Relaxed structures from a DFT study of F at the coincidence interface of Ru(0001) with Si-terminated 3C-SiC(111)

They can include metastable forms and reference structures, such as a clean host or a free molecule. Learned potentials proposed many of the starting structures, and made any amorphous part.

A periodic cell (C36FRu83Si36), relaxed in r2SCAN with the first 30 atoms held:
156
Lattice="8.1126 4.6838 0 -8.1126 4.6838 0 0 0 25.0647" pbc="T T T"
Si 0.049 0.054 21.236
Si -2.673 1.611 21.236
Si 2.736 1.611 21.236
Si -5.365 3.158 21.236
Si 0.044 3.159 21.236
Si 5.453 3.158 21.236
Si -2.655 4.737 21.236
Si 2.754 4.737 21.236
Si 0.032 6.295 21.236
C 0.943 1.608 21.711
C -1.761 6.291 21.711
C 3.647 6.291 21.711
C -1.761 3.169 21.886
C 3.648 3.169 21.886
C -4.466 4.73 21.921
C 0.943 4.73 21.921
C 6.351 4.73 21.921
C 0.943 7.853 21.886
Ru -1.768 1.61 23.75
Ru 0.943 1.608 23.803
Ru -5.817 3.943 23.75
Ru -0.408 3.943 23.75
Ru 5 3.943 23.75
Ru -3.108 3.953 23.75
Ru 2.301 3.953 23.75
Ru -4.472 6.295 23.75
Ru -1.761 6.291 23.803
Ru 0.937 6.294 23.75
Ru 3.647 6.291 23.803
Ru -0.404 8.637 23.75
Ru -3.103 2.391 0.767
Ru -0.419 2.389 0.764
Ru 2.304 2.392 0.768
Ru -7.166 4.714 0.768
Ru -4.464 4.727 0.771
Ru -1.757 4.714 0.763
Ru 0.942 4.725 0.769
Ru 3.651 4.715 0.766
Ru 6.353 4.726 0.771
Ru -3.123 7.072 0.766
Ru -0.398 7.075 0.767
Ru 2.286 7.072 0.766
Ru -1.759 1.599 2.891
Ru 0.947 1.599 2.904
Ru -5.813 3.94 2.891
Ru -3.109 3.943 2.887
Ru -0.406 3.94 2.908
Ru 2.299 3.944 2.888
Ru 5.003 3.939 2.89
Ru -4.465 6.283 2.895
Ru -1.758 6.281 2.903
Ru 0.946 6.281 2.89
Ru 3.653 6.284 2.907
Ru -0.406 8.624 2.892
Ru -3.106 2.378 5.048
Ru -0.41 2.377 5.028
Ru 2.303 2.377 5.044
Ru -7.166 4.708 5.029
Ru -4.462 4.716 5.042
Ru -1.76 4.712 5.029
Ru 0.945 4.715 5.04
Ru 3.652 4.714 5.03
Ru 6.352 4.713 5.041
Ru -3.111 7.061 5.032
Ru -0.404 7.056 5.046
Ru 2.297 7.061 5.029
Ru -1.745 1.597 7.175
Ru 0.941 1.595 7.165
Ru -5.813 3.934 7.171
Ru -3.097 3.934 7.181
Ru -0.408 3.937 7.186
Ru 2.296 3.934 7.168
Ru 4.998 3.933 7.175
Ru -4.455 6.281 7.18
Ru -1.758 6.258 7.179
Ru 0.956 6.268 7.171
Ru 3.657 6.276 7.181
Ru -0.409 8.603 7.175
Ru -3.097 2.374 9.301
Ru -0.401 2.384 9.276
Ru 2.28 2.374 9.28
Ru -7.171 4.701 9.267
Ru -4.464 4.722 9.271
Ru -1.721 4.694 9.345
Ru 0.928 4.709 9.293
Ru 3.653 4.725 9.289
Ru 6.355 4.703 9.264
Ru -0.411 7.017 9.295
Ru -3.098 7.051 9.291
Ru 2.32 7.052 9.278
Ru -1.797 1.54 11.341
Ru -5.8 3.907 11.328
Ru 5.028 3.9 11.336
Ru -3.137 3.989 11.34
Ru 2.36 3.995 11.332
Ru 0.93 6.297 11.345
Ru -0.392 8.65 11.341
Ru 0.987 1.475 11.366
Ru -4.511 6.291 11.357
Ru -1.77 6.287 11.48
Ru 3.664 6.292 11.494
F -0.041 3.424 12.25
Si -2.721 4.719 13.644
Si 0.094 6.329 13.649
Si -0.003 0.028 13.657
Si -2.614 1.608 13.65
Si 2.792 1.633 13.664
Si -5.4 3.243 13.657
Si 5.415 3.241 13.662
Si 2.715 4.701 13.65
Si 0.015 3.235 13.886
C 0.932 1.638 14.25
C -1.768 6.314 14.2
C 3.64 6.312 14.205
C -1.775 3.194 14.354
C 3.642 3.192 14.367
C 6.342 4.747 14.376
C -4.481 4.753 14.373
C 0.936 4.758 14.38
C 0.937 7.882 14.363
Si 0.943 1.614 16.199
Si -1.781 3.182 16.234
Si 3.643 3.184 16.228
Si -4.473 4.746 16.23
Si 6.345 4.743 16.232
Si 0.946 4.756 16.245
Si -1.766 6.306 16.163
Si 3.643 6.304 16.168
Si 0.937 7.87 16.226
C -0.856 1.623 16.833
C -3.58 3.17 16.828
C 1.836 3.173 16.836
C -6.279 4.751 16.838
C -0.873 4.754 16.823
C 4.535 4.756 16.829
C -3.554 6.306 16.825
C 1.857 6.311 16.83
C -0.871 7.852 16.825
Si -0.856 1.617 18.723
Si -3.573 3.167 18.722
Si 1.839 3.17 18.725
Si -6.276 4.745 18.726
Si -0.869 4.746 18.72
Si 4.54 4.747 18.721
Si -3.556 6.3 18.718
Si 1.853 6.302 18.723
Si -0.868 7.851 18.718
C 0.027 0.038 19.335
C -2.648 1.612 19.336
C 2.763 1.612 19.335
C -5.376 3.193 19.337
C 0.032 3.194 19.335
C 5.44 3.193 19.334
C -2.677 4.722 19.333
C 2.732 4.724 19.337
C 0.058 6.296 19.333

A periodic cell (C36FRu84Si36), relaxed in r2SCAN with the first 30 atoms held:
157
Lattice="8.1126 4.6838 0 -8.1126 4.6838 0 0 0 25.0647" pbc="T T T"
Si 0.049 0.054 21.236
Si -2.673 1.611 21.236
Si 2.736 1.611 21.236
Si -5.365 3.158 21.236
Si 0.044 3.159 21.236
Si 5.453 3.158 21.236
Si -2.655 4.737 21.236
Si 2.754 4.737 21.236
Si 0.032 6.295 21.236
C 0.943 1.608 21.711
C -1.761 6.291 21.711
C 3.647 6.291 21.711
C -1.761 3.169 21.886
C 3.648 3.169 21.886
C -4.466 4.73 21.921
C 0.943 4.73 21.921
C 6.351 4.73 21.921
C 0.943 7.853 21.886
Ru -1.768 1.61 23.75
Ru 0.943 1.608 23.803
Ru -5.817 3.943 23.75
Ru -0.408 3.943 23.75
Ru 5 3.943 23.75
Ru -3.108 3.953 23.75
Ru 2.301 3.953 23.75
Ru -4.472 6.295 23.75
Ru -1.761 6.291 23.803
Ru 0.937 6.294 23.75
Ru 3.647 6.291 23.803
Ru -0.404 8.637 23.75
Ru -3.117 2.399 0.756
Ru -0.433 2.394 0.755
Ru 2.292 2.398 0.756
Ru -7.18 4.721 0.758
Ru -4.478 4.733 0.761
Ru -1.772 4.721 0.756
Ru 0.931 4.734 0.76
Ru 3.637 4.721 0.758
Ru 6.338 4.734 0.759
Ru -3.137 7.078 0.755
Ru -0.412 7.083 0.756
Ru 2.272 7.079 0.757
Ru -1.79 1.612 2.872
Ru 0.914 1.614 2.883
Ru -5.845 3.955 2.874
Ru -3.14 3.957 2.872
Ru -0.436 3.954 2.868
Ru 2.268 3.956 2.869
Ru 4.973 3.953 2.87
Ru -4.494 6.295 2.873
Ru -1.79 6.297 2.881
Ru 0.915 6.296 2.875
Ru 3.62 6.296 2.885
Ru -0.437 8.641 2.869
Ru -3.155 2.399 5.002
Ru -0.457 2.401 4.999
Ru 2.255 2.398 4.996
Ru -7.221 4.738 5.002
Ru -4.51 4.738 5.012
Ru -1.804 4.736 4.999
Ru 0.895 4.737 5.008
Ru 3.6 4.731 5.002
Ru 6.303 4.74 5.006
Ru -3.159 7.082 4.999
Ru -0.452 7.08 4.996
Ru 2.248 7.083 5.002
Ru -1.811 1.623 7.136
Ru 0.884 1.63 7.128
Ru 2.226 3.949 7.128
Ru -5.885 3.974 7.124
Ru -3.168 3.96 7.13
Ru -0.475 3.967 7.138
Ru 4.942 3.96 7.134
Ru -4.517 6.313 7.136
Ru -1.819 6.304 7.138
Ru 0.878 6.302 7.132
Ru 3.596 6.297 7.124
Ru -0.482 8.637 7.124
Ru -3.176 2.404 9.23
Ru 0.872 4.741 9.246
Ru 3.568 4.704 9.222
Ru -7.304 4.779 9.222
Ru -4.524 4.757 9.221
Ru 6.27 4.75 9.247
Ru 2.219 7.073 9.189
Ru -0.478 2.413 9.262
Ru 2.221 2.393 9.251
Ru -1.83 4.757 9.257
Ru -3.171 7.082 9.263
Ru -0.486 7.091 9.254
Ru -6.01 4.028 11.133
Ru 3.561 6.171 11.217
Ru -1.909 1.635 11.342
Ru -0.448 3.94 11.334
Ru 4.946 3.936 11.337
Ru 2.253 3.987 11.33
Ru -3.08 4.051 11.302
Ru -4.583 6.292 11.332
Ru 0.832 6.309 11.297
Ru -0.474 8.703 11.326
Ru 0.852 1.632 11.392
Ru -1.817 6.322 11.412
F -4.813 3.165 12.6
Si 0.161 6.272 13.646
Si -2.563 1.582 13.713
Si 0.067 3.214 13.654
Si 5.478 3.214 13.656
Si -8.041 4.682 13.658
Si -2.615 4.696 13.682
Si 2.779 4.69 13.693
Si -5.266 6.283 13.685
C 0.991 1.601 14.229
Si -5.269 3.155 14.177
C -1.697 6.297 14.233
C -1.711 3.164 14.375
C 3.703 3.16 14.377
C 0.994 4.721 14.376
C 6.413 4.71 14.388
C 3.728 6.228 14.423
C 1.017 7.845 14.388
C -4.39 4.753 14.469
Si 0.978 1.605 16.179
Si -1.721 3.164 16.242
Si 3.692 3.162 16.245
Si 0.982 4.721 16.238
Si 6.397 4.718 16.249
Si -1.716 6.289 16.184
Si -4.401 4.757 16.314
Si 3.712 6.238 16.295
Si 0.973 7.844 16.276
C -0.81 1.602 16.84
C 1.877 3.151 16.837
C -0.83 4.737 16.838
C -3.524 3.152 16.876
C -6.237 4.741 16.852
C 4.601 4.704 16.89
C -3.497 6.305 16.871
C 1.891 6.279 16.869
C -0.826 7.833 16.85
Si -0.827 1.605 18.727
Si -3.539 3.159 18.75
Si 1.863 3.156 18.726
Si -6.252 4.737 18.738
Si -0.842 4.735 18.727
Si -3.524 6.296 18.748
Si 1.871 6.285 18.745
Si -0.839 7.839 18.738
Si 4.576 4.721 18.756
C 0.05 0.029 19.342
C -2.621 1.6 19.35
C -5.355 3.184 19.346
C 0.055 3.183 19.338
C -2.651 4.715 19.348
C 2.756 4.708 19.346
C -5.326 6.288 19.344
C 0.078 6.284 19.348
C 5.472 3.18 19.359

A periodic cell (C36FRu83Si36), relaxed in r2SCAN with the first 30 atoms held:
156
Lattice="8.1126 4.6838 0 -8.1126 4.6838 0 0 0 25.0647" pbc="T T T"
Si 0.049 0.054 21.236
Si -2.673 1.611 21.236
Si 2.736 1.611 21.236
Si -5.365 3.158 21.236
Si 0.044 3.159 21.236
Si 5.453 3.158 21.236
Si -2.655 4.737 21.236
Si 2.754 4.737 21.236
Si 0.032 6.295 21.236
C 0.943 1.608 21.711
C -1.761 6.291 21.711
C 3.647 6.291 21.711
C -1.761 3.169 21.886
C 3.648 3.169 21.886
C -4.466 4.73 21.921
C 0.943 4.73 21.921
C 6.351 4.73 21.921
C 0.943 7.853 21.886
Ru -1.768 1.61 23.75
Ru 0.943 1.608 23.803
Ru -5.817 3.943 23.75
Ru -0.408 3.943 23.75
Ru 5 3.943 23.75
Ru -3.108 3.953 23.75
Ru 2.301 3.953 23.75
Ru -4.472 6.295 23.75
Ru -1.761 6.291 23.803
Ru 0.937 6.294 23.75
Ru 3.647 6.291 23.803
Ru -0.404 8.637 23.75
Ru -3.12 2.414 0.761
Ru -0.433 2.41 0.759
Ru 2.288 2.414 0.759
Ru -7.182 4.738 0.759
Ru -4.481 4.75 0.767
Ru -1.773 4.737 0.764
Ru 0.928 4.749 0.768
Ru 3.635 4.737 0.762
Ru 6.337 4.75 0.768
Ru -3.137 7.093 0.76
Ru -0.415 7.098 0.762
Ru 2.27 7.094 0.761
Ru -1.793 1.645 2.881
Ru 0.911 1.647 2.908
Ru -5.849 3.988 2.879
Ru -3.145 3.992 2.881
Ru -0.44 3.987 2.881
Ru 2.265 3.989 2.879
Ru 4.97 3.989 2.881
Ru -4.499 6.33 2.881
Ru -1.793 6.332 2.895
Ru 0.91 6.328 2.884
Ru 3.615 6.331 2.894
Ru -0.44 8.675 2.88
Ru -3.165 2.449 5.01
Ru -0.464 2.452 5.014
Ru 2.247 2.452 5.014
Ru -7.223 4.787 5.014
Ru -4.523 4.793 5.037
Ru -1.819 4.793 5.017
Ru 0.891 4.793 5.037
Ru 3.597 4.791 5.016
Ru 6.3 4.793 5.042
Ru -3.165 7.139 5.015
Ru -0.456 7.134 5.013
Ru 2.242 7.135 5.018
Ru -3.2 4.023 7.145
Ru -0.484 4.033 7.147
Ru 2.228 4.023 7.148
Ru -1.826 6.384 7.15
Ru -1.82 1.701 7.155
Ru 0.881 1.692 7.154
Ru -5.896 4.04 7.154
Ru 4.931 4.043 7.157
Ru -4.532 6.385 7.153
Ru 0.885 6.38 7.163
Ru 3.578 6.377 7.158
Ru -0.472 8.716 7.162
Ru -0.466 2.478 9.24
Ru -1.896 4.855 9.238
Ru -3.21 2.492 9.26
Ru 2.196 2.467 9.254
Ru -4.579 4.846 9.273
Ru 0.863 4.816 9.255
Ru 3.569 4.837 9.261
Ru 6.285 4.839 9.278
Ru -7.263 4.867 9.267
Ru -3.179 7.197 9.26
Ru -0.487 7.159 9.261
Ru 2.219 7.175 9.286
Ru -0.624 4.157 11.221
Ru -1.923 1.707 11.318
Ru -3.191 4.085 11.327
Ru 2.31 4.102 11.316
Ru -4.595 6.388 11.336
Ru 0.82 6.363 11.345
Ru -0.444 8.767 11.342
Ru -5.904 4.029 11.371
Ru 4.94 4.027 11.357
Ru -1.878 6.427 11.378
Ru 3.555 6.424 11.398
F 0.5 2.786 12.355
Si -2.562 1.509 13.66
Si -5.338 3.149 13.662
Si -2.608 4.618 13.66
Si 2.804 4.616 13.661
Si -5.257 6.192 13.692
Si 0.14 6.203 13.678
Si -2.629 7.834 13.658
Si 0.099 9.287 13.685
Si 0.167 3.029 13.977
C -1.704 6.221 14.238
C 3.706 6.224 14.235
C -1.66 3.081 14.342
C 1.043 1.461 14.394
C 3.709 3.095 14.368
C -4.386 4.643 14.379
C 1.009 4.632 14.379
C 6.412 4.655 14.373
C 1.003 7.76 14.383
Si -1.709 3.103 16.241
Si 3.694 3.111 16.235
Si -4.41 4.666 16.242
Si 6.397 4.672 16.236
Si -1.72 6.241 16.18
Si 3.693 6.236 16.179
Si 0.992 7.787 16.244
Si 1.015 1.505 16.264
Si 1.001 4.673 16.255
C -3.516 3.098 16.834
C -0.823 4.688 16.831
C 4.584 4.689 16.834
C -3.509 6.238 16.838
C 1.905 6.234 16.844
C -0.822 7.788 16.838
C -0.803 1.547 16.856
C 1.889 3.099 16.859
C -6.211 4.654 16.878
Si -0.827 1.573 18.735
Si -3.536 3.125 18.727
Si 1.872 3.129 18.737
Si -6.238 4.691 18.746
Si -0.839 4.706 18.724
Si 4.569 4.706 18.724
Si -3.529 6.259 18.725
Si 1.882 6.256 18.731
Si -0.838 7.812 18.725
C -2.621 1.575 19.345
C -5.343 3.148 19.347
C 0.057 3.158 19.34
C 5.465 3.158 19.337
C -8.057 4.684 19.345
C -2.65 4.687 19.338
C 2.76 4.687 19.345
C -5.323 6.257 19.347
C 0.083 6.26 19.34

A periodic cell (C36FRu84Si36), relaxed in r2SCAN with the first 30 atoms held:
157
Lattice="8.1126 4.6838 0 -8.1126 4.6838 0 0 0 25.0647" pbc="T T T"
Si 0.049 0.054 21.236
Si -2.673 1.611 21.236
Si 2.736 1.611 21.236
Si -5.365 3.158 21.236
Si 0.044 3.159 21.236
Si 5.453 3.158 21.236
Si -2.655 4.737 21.236
Si 2.754 4.737 21.236
Si 0.032 6.295 21.236
C 0.943 1.608 21.711
C -1.761 6.291 21.711
C 3.647 6.291 21.711
C -1.761 3.169 21.886
C 3.648 3.169 21.886
C -4.466 4.73 21.921
C 0.943 4.73 21.921
C 6.351 4.73 21.921
C 0.943 7.853 21.886
Ru -1.768 1.61 23.75
Ru 0.943 1.608 23.803
Ru -5.817 3.943 23.75
Ru -0.408 3.943 23.75
Ru 5 3.943 23.75
Ru -3.108 3.953 23.75
Ru 2.301 3.953 23.75
Ru -4.472 6.295 23.75
Ru -1.761 6.291 23.803
Ru 0.937 6.294 23.75
Ru 3.647 6.291 23.803
Ru -0.404 8.637 23.75
Ru -3.103 2.397 0.763
Ru -0.418 2.393 0.763
Ru 2.305 2.396 0.763
Ru -7.166 4.719 0.763
Ru -4.464 4.732 0.768
Ru -1.757 4.72 0.764
Ru 0.945 4.733 0.769
Ru 3.651 4.72 0.764
Ru 6.354 4.731 0.768
Ru -3.122 7.077 0.763
Ru -0.398 7.081 0.762
Ru 2.285 7.078 0.763
Ru -1.761 1.61 2.884
Ru 0.946 1.607 2.899
Ru -0.405 3.949 2.885
Ru -5.814 3.951 2.89
Ru -3.109 3.955 2.884
Ru 2.298 3.952 2.883
Ru 5.002 3.952 2.885
Ru -4.462 6.293 2.885
Ru -1.756 6.294 2.898
Ru 0.945 6.293 2.889
Ru 3.649 6.294 2.899
Ru -0.406 8.636 2.889
Ru -3.109 2.392 5.022
Ru -0.407 2.391 5.021
Ru 2.3 2.389 5.021
Ru -7.167 4.725 5.028
Ru -4.463 4.732 5.035
Ru -1.758 4.731 5.022
Ru 0.946 4.734 5.036
Ru 3.648 4.731 5.021
Ru 6.356 4.732 5.035
Ru -3.11 7.077 5.021
Ru -0.4 7.078 5.027
Ru 2.292 7.077 5.028
Ru -1.754 1.624 7.153
Ru 0.946 1.597 7.173
Ru -3.097 3.945 7.154
Ru -0.414 3.948 7.155
Ru 2.307 3.938 7.152
Ru -5.816 3.955 7.174
Ru 4.99 3.956 7.153
Ru -4.449 6.308 7.152
Ru -1.744 6.3 7.173
Ru 0.953 6.299 7.172
Ru 3.641 6.302 7.174
Ru -0.402 8.63 7.172
Ru 0.95 4.697 9.219
Ru -4.425 4.753 9.22
Ru 6.326 4.754 9.219
Ru -3.127 2.393 9.278
Ru -0.396 2.375 9.277
Ru 2.298 2.365 9.278
Ru -7.167 4.734 9.314
Ru -1.744 4.749 9.277
Ru 3.631 4.748 9.279
Ru -3.083 7.088 9.278
Ru -0.403 7.072 9.313
Ru 2.303 7.078 9.314
Ru -1.845 1.623 11.334
Ru -0.368 3.868 11.333
Ru 5.004 3.946 11.331
Ru -3.051 4.025 11.334
Ru 2.308 3.954 11.331
Ru -4.465 6.301 11.331
Ru -5.539 4.05 11.359
Ru 0.896 6.011 11.357
Ru -0.623 8.822 11.359
Ru 0.961 1.6 11.477
Ru -1.752 6.311 11.477
Ru 3.637 6.291 11.48
F 0.95 7.857 12.037
Si -0.032 0.044 13.743
Si -2.606 1.613 13.668
Si -5.329 3.235 13.744
Si 0.012 3.214 13.668
Si 5.424 3.226 13.655
Si -2.683 4.681 13.669
Si 2.713 4.678 13.655
Si 0.084 6.229 13.741
Si -5.301 6.289 13.655
C 0.946 1.615 14.229
C -1.764 6.289 14.228
C 3.655 6.288 14.229
C -1.758 3.169 14.377
C 3.65 3.169 14.365
C 0.953 4.702 14.403
C 6.324 4.739 14.403
C -4.441 4.752 14.403
C 0.946 7.853 14.363
Si 0.948 1.611 16.187
Si -1.759 3.169 16.236
Si 3.649 3.169 16.23
Si -1.763 6.293 16.186
Si 3.65 6.288 16.187
Si 0.945 7.853 16.233
Si -4.457 4.738 16.254
Si 0.948 4.722 16.254
Si 6.344 4.733 16.254
C -0.843 1.61 16.838
C -3.568 3.156 16.838
C 1.845 3.154 16.843
C -6.273 4.742 16.835
C -0.866 4.742 16.837
C 4.538 4.74 16.843
C -3.547 6.299 16.843
C 1.859 6.292 16.835
C -0.864 7.842 16.835
Si -0.848 1.609 18.726
Si -3.567 3.16 18.726
Si 1.843 3.159 18.729
Si -6.273 4.738 18.726
Si -0.865 4.739 18.726
Si 4.542 4.738 18.73
Si -3.552 6.295 18.729
Si 1.855 6.293 18.725
Si -0.862 7.844 18.725
C 0.031 0.032 19.338
C -2.643 1.605 19.339
C 2.766 1.604 19.34
C -5.373 3.186 19.338
C 0.036 3.187 19.339
C 5.445 3.187 19.34
C -2.673 4.715 19.339
C 2.734 4.715 19.34
C 0.061 6.29 19.338

A periodic cell (C36FRu84Si36), relaxed in r2SCAN with the first 30 atoms held:
157
Lattice="8.1126 4.6838 0 -8.1126 4.6838 0 0 0 25.0647" pbc="T T T"
Si 0.049 0.054 21.236
Si -2.673 1.611 21.236
Si 2.736 1.611 21.236
Si -5.365 3.158 21.236
Si 0.044 3.159 21.236
Si 5.453 3.158 21.236
Si -2.655 4.737 21.236
Si 2.754 4.737 21.236
Si 0.032 6.295 21.236
C 0.943 1.608 21.711
C -1.761 6.291 21.711
C 3.647 6.291 21.711
C -1.761 3.169 21.886
C 3.648 3.169 21.886
C -4.466 4.73 21.921
C 0.943 4.73 21.921
C 6.351 4.73 21.921
C 0.943 7.853 21.886
Ru -1.768 1.61 23.75
Ru 0.943 1.608 23.803
Ru -5.817 3.943 23.75
Ru -0.408 3.943 23.75
Ru 5 3.943 23.75
Ru -3.108 3.953 23.75
Ru 2.301 3.953 23.75
Ru -4.472 6.295 23.75
Ru -1.761 6.291 23.803
Ru 0.937 6.294 23.75
Ru 3.647 6.291 23.803
Ru -0.404 8.637 23.75
Ru -3.105 2.396 0.758
Ru -0.418 2.392 0.758
Ru 2.303 2.396 0.758
Ru -7.167 4.721 0.758
Ru -4.466 4.732 0.766
Ru -1.758 4.72 0.758
Ru 0.943 4.73 0.767
Ru 3.65 4.72 0.758
Ru 6.353 4.732 0.767
Ru -3.123 7.076 0.758
Ru -0.4 7.08 0.758
Ru 2.285 7.076 0.758
Ru -1.76 1.61 2.877
Ru 0.944 1.608 2.902
Ru -5.82 3.949 2.876
Ru -0.41 3.947 2.877
Ru 2.296 3.95 2.876
Ru 5.001 3.949 2.875
Ru -3.113 3.952 2.874
Ru -4.468 6.294 2.878
Ru -1.761 6.292 2.891
Ru 0.942 6.291 2.875
Ru 3.648 6.292 2.89
Ru -0.406 8.636 2.877
Ru -3.114 2.392 5.009
Ru -0.413 2.393 5.02
Ru 2.3 2.391 5.019
Ru -7.171 4.725 5.021
Ru -4.464 4.731 5.019
Ru -1.766 4.731 5.01
Ru 0.943 4.732 5.02
Ru 3.651 4.73 5.008
Ru 6.351 4.731 5.019
Ru -3.11 7.079 5.009
Ru -0.406 7.068 5.01
Ru 2.294 7.072 5.009
Ru -1.784 1.605 7.126
Ru -5.8 3.933 7.126
Ru -3.124 3.952 7.15
Ru -0.422 3.984 7.127
Ru 2.305 3.973 7.125
Ru -4.429 6.29 7.126
Ru -0.431 8.606 7.127
Ru 0.944 1.609 7.165
Ru 5.008 3.961 7.151
Ru -1.761 6.293 7.164
Ru 0.949 6.283 7.15
Ru 3.647 6.292 7.16
Ru -0.55 2.485 9.168
Ru 2.448 2.466 9.166
Ru -7.18 4.562 9.167
Ru -3.124 2.384 9.277
Ru -1.772 4.742 9.291
Ru 0.942 4.699 9.293
Ru 3.648 4.743 9.278
Ru 6.382 4.747 9.293
Ru -4.492 4.75 9.293
Ru -3.098 7.079 9.293
Ru -0.413 7.058 9.29
Ru 2.306 7.068 9.278
F 0.945 1.609 10.246
Ru -1.825 1.62 11.372
Ru -5.794 3.89 11.373
Ru -0.404 3.924 11.372
Ru 5.034 3.927 11.356
Ru -3.108 3.992 11.356
Ru 2.335 4 11.373
Ru -4.491 6.301 11.372
Ru -1.761 6.294 11.429
Ru 0.906 6.276 11.356
Ru 3.648 6.293 11.403
Ru -0.388 8.652 11.372
Ru 0.946 1.611 12.229
Si -2.604 1.603 13.682
Si -5.394 3.22 13.682
Si 5.422 3.22 13.672
Si -2.695 4.679 13.671
Si 2.713 4.68 13.682
Si 0.101 6.287 13.671
Si 0.004 3.236 13.769
Si -5.289 6.288 13.769
Si 0 9.347 13.768
C -1.762 6.29 14.218
C 3.647 6.29 14.227
C 0.942 1.606 14.366
C -1.774 3.171 14.397
C 3.655 3.177 14.397
C -4.458 4.72 14.403
C 0.946 4.741 14.404
C 6.339 4.727 14.403
C 0.946 7.84 14.396
Si 0.943 1.607 16.232
Si -1.761 6.291 16.178
Si 3.647 6.291 16.186
Si -1.766 3.168 16.257
Si 3.649 3.172 16.257
Si -4.464 4.725 16.26
Si 0.945 4.733 16.26
Si 6.346 4.73 16.259
Si 0.945 7.848 16.256
C -3.572 3.153 16.85
C -0.869 4.742 16.843
C 4.539 4.744 16.85
C -3.549 6.291 16.843
C 1.861 6.292 16.85
C -0.867 7.838 16.843
C -0.852 1.608 16.858
C 1.841 3.161 16.859
C -6.273 4.736 16.859
Si -0.854 1.608 18.738
Si -3.57 3.158 18.734
Si 1.842 3.163 18.738
Si -6.272 4.735 18.738
Si -0.866 4.739 18.73
Si 4.542 4.74 18.734
Si -3.553 6.292 18.73
Si 1.856 6.292 18.734
Si -0.865 7.842 18.73
C 0.029 0.03 19.344
C -2.645 1.605 19.347
C 2.766 1.605 19.344
C -5.373 3.185 19.347
C 0.034 3.187 19.344
C 5.442 3.186 19.342
C -2.674 4.714 19.342
C 2.735 4.716 19.347
C 0.061 6.289 19.342
